Formula  Symmetry  Functional  Result
ZnCuCaGe2  I-4m2  r²SCAN  elastic constant (C11) 150 GPa; elastic constant (C12) 32.8 GPa; elastic constant (C13) 44.1 GPa; elastic constant (C33) 160 GPa; elastic constant (C44) 48.8 GPa; elastic constant (C66) 30.1 GPa
Al2PtCe  Cmcm  r²SCAN  elastic constant (C11) 182 GPa; elastic constant (C12) 47.1 GPa; elastic constant (C13) 86.7 GPa; elastic constant (C22) 116 GPa; elastic constant (C23) 38.8 GPa; elastic constant (C33) 140 GPa
BiAg2YS4  P2/m  r²SCAN  elastic constant (C46) -9.7 GPa
C14H7N4O12Rb  P-1  r2SCAN+rVV10  elastic constant (C11) 21.4 GPa; elastic constant (C12) 9.3 GPa; elastic constant (C13) 11.0 GPa; elastic constant (C22) 23.7 GPa; elastic constant (C23) 10.3 GPa; elastic constant (C33) 22.2 GPa
AuCuAg2F6  P-1  r²SCAN  elastic constant (C45) 1.7 GPa; elastic constant (C46) -5.4 GPa; elastic constant (C56) 5.5 GPa
Ga2MnSc6  P-62m  r²SCAN  elastic constant (C11) 132 GPa; elastic constant (C12) 33.2 GPa; elastic constant (C13) 51.6 GPa; elastic constant (C33) 94.9 GPa; elastic constant (C44) 53.1 GPa
Zn3Pt2Ca2  C2/m  r²SCAN  elastic constant (C11) 82.8 GPa; elastic constant (C12) 47.0 GPa; elastic constant (C13) 39.8 GPa; elastic constant (C22) 140 GPa; elastic constant (C23) 87.7 GPa; elastic constant (C33) 99.7 GPa
AlLa5  C2/m  r²SCAN  elastic constant (C46) -3.2 GPa